{"compound": "monoclinic As₂Se₃", "space_group": "C2/m", "system": "interstitial boron (Bᵢ)", "method": "hybrid DFT (HSE06)", "d_min(B–As), q = +3 [Å]": 2.03, "d_min(B–Se), q = +1 [Å]": 2.04, "d_min(B–Se), q = -3 [Å]": 2.05}